{"compound": "rhombohedral YAmN2", "space_group": "No. 166", "method": "r2SCAN", "magnetic moment at the Y site [Bohr magnetons]": 0.05, "magnetic moment at the Am site [Bohr magnetons]": 5.53, "magnetic moment at the N site [Bohr magnetons]": -0.21}
{"compound": "cubic MgHfFe4", "space_group": "No. 216", "method": "r2SCAN", "magnetic moment at the Mg site [Bohr magnetons]": -0.17, "magnetic moment at the Hf site [Bohr magnetons]": -0.63, "magnetic moment at the Fe site [Bohr magnetons]": 2.49}
{"compound": "cubic CaY12Ni6", "space_group": "No. 204", "method": "r2SCAN", "magnetic moment at the Ca site [Bohr magnetons]": 0.12}
{"compound": "YbCu2Mo3O12", "space_group": "P21/m", "method": "r²SCAN+U", "magnetic moment at the Yb site [Bohr magnetons]": 0.75, "magnetic moment at the Cu site [Bohr magnetons]": 0.48}
{"compound": "CsBaPuCl6", "space_group": "P-31c", "method": "r²SCAN+U", "magnetic moment at the Pu site [Bohr magnetons]": 4.72}
{"compound": "hexagonal Cs3UF8", "space_group": "No. 186", "method": "r²SCAN+U", "magnetic moment at the U site [Bohr magnetons]": 0.87}
{"compound": "orthorhombic Ti6MoFe5", "space_group": "No. 71", "method": "r2SCAN", "magnetic moment at the Mo site [Bohr magnetons]": 0.38}
{"compound": "orthorhombic Sc5Ta", "space_group": "No. 38", "method": "r2SCAN", "magnetic moment at the Ta site [Bohr magnetons]": -0.09}
{"compound": "triclinic C28H24CoN6O8", "space_group": "No. 2", "method": "r²SCAN+rVV10", "magnetic moment at the Co site [Bohr magnetons]": 2.60}
{"compound": "monoclinic Ca2CuRhO6", "space_group": "No. 14", "method": "r2SCAN", "magnetic moment at the Cu site [Bohr magnetons]": 0.88, "magnetic moment at the Rh site [Bohr magnetons]": 1.05}
{"compound": "Cs2Ni3CoF12", "space_group": "C2/m", "method": "r²SCAN+U", "magnetic moment at the Co site [Bohr magnetons]": -3.14}
{"compound": "Ca3EuN2I2", "space_group": "P3m1", "method": "r2SCAN", "magnetic moment at the Eu site [Bohr magnetons]": 6.68}
{"compound": "Li2W(PO4)2", "space_group": "P21/c", "method": "r²SCAN+U", "magnetic moment at the W site [Bohr magnetons]": 0.99}
{"compound": "cubic Fe2Zn11", "space_group": "No. 217", "method": "r2SCAN", "magnetic moment at the Fe site [Bohr magnetons]": 2.21}
{"compound": "BaAm(PO4)2", "space_group": "C2/c", "method": "r2SCAN", "magnetic moment at the Am site [Bohr magnetons]": 4.80}
{"compound": "tetragonal RhPt12Cu3", "space_group": "No. 123", "method": "r2SCAN", "magnetic moment at the Rh site [Bohr magnetons]": 1.00}
{"compound": "tetragonal MnPd4Au4", "space_group": "No. 139", "method": "r2SCAN", "magnetic moment at the Mn site [Bohr magnetons]": 4.26, "magnetic moment at the Pd site [Bohr magnetons]": 0.06}
{"compound": "tetragonal ZrNi12Al3", "space_group": "No. 123", "method": "r2SCAN", "magnetic moment at the Zr site [Bohr magnetons]": -0.04}
{"compound": "CsKNpF6", "space_group": "P-31c", "method": "r²SCAN+U", "magnetic moment at the Np site [Bohr magnetons]": 2.58}
{"compound": "rhombohedral Li2AgNp3S8", "space_group": "No. 160", "method": "r2SCAN", "magnetic moment at the Ag site [Bohr magnetons]": -0.04}
{"compound": "orthorhombic NiRhPt2", "space_group": "No. 65", "method": "r2SCAN", "magnetic moment at the Ni site [Bohr magnetons]": 1.11, "magnetic moment at the Rh site [Bohr magnetons]": 0.32, "magnetic moment at the Pt site [Bohr magnetons]": 0.19}
{"compound": "rhombohedral Sr6BiFe(BO3)6", "space_group": "No. 148", "method": "r²SCAN+U", "magnetic moment at the Fe site [Bohr magnetons]": 4.05}
{"compound": "tetragonal Cs2RbCr2Br7", "space_group": "No. 139", "method": "r²SCAN+U+rVV10", "magnetic moment at the Cr site [Bohr magnetons]": 3.69}
{"compound": "monoclinic Am5Ta2O12", "space_group": "No. 12", "method": "r2SCAN", "magnetic moment at the Ta site [Bohr magnetons]": 0.05}